We ran r²SCAN on V2TiN3 [Immm, #71] and found that its volumetric mass density is 5.77 g/cc, its E_compound − E_competing phases is 52 meV per atom, its atomisation energy per atom is 6.23 eV per atom and its electronic density of states at the Fermi level N(EF) is 0.33 per eV per atom.
We ran r²SCAN on Fe6GaGe [P4/mmm] and found that its volume per atom is 12.2 Å³/atom.
When half-Heusler HfIrAs [F-43m] is calculated with the RPA on formation and cohesion (on r2SCAN's orbitals) (remark: from grey As), the compound formation energy from RPA total energies is -0.91 eV per atom.
When CuFe2Zr [R3m, #160] is calculated with r²SCAN, the maximum local magnetic moment is 3.16 μB, the magnetization is 0.00 T, the unsigned degree of spin polarisation at EF is 0.00 % and the ferromagnetic stabilization energy relative to the lowest competing magnetic order is -24 meV per magnetic atom.
When NiZnCuO3 [C2, #5] is calculated with r2SCAN+U, the maximum local magnetic moment is 1.65 μB and the magnetization is 0.00 T.
We ran r²SCAN on Ba5C2F2 [Cm, #8] and found that its E_form is -1.39 eV per atom.
When AlHfBa [Pmmm, #47] is calculated with r²SCAN, the volume per atom is 34.7 Å³/atom.
We ran r2SCANh on W3Zn2O8 [R3m, #160] and found that its net magnetization is 0.00 Bohr magnetons per atom.
When AuF4 [Fdd2, #43] is calculated with HSE06+D3, the E_form is -0.72 eV per atom.
We ran PBEsol+DMFT at 600 K with a fixed double counting on LaCo4B [P6/mmm] (double counting: fixed, kelvin: 600) and found that its spectral weight on magnetic ions normalised to the total at the poorer edge of the DMFT energy gap, assigned 0 if there is no gap or a broad band sets it is 0.00 %.
We ran r²SCAN on Bi3PbPt4HfY3 [P-43m, #215] and found that its net magnetization is 0.00 Bohr magnetons per atom.
When PbTl5Si3 [R3m, #160] is calculated with r²SCAN, the volume per atom is 29.5 Å³/atom.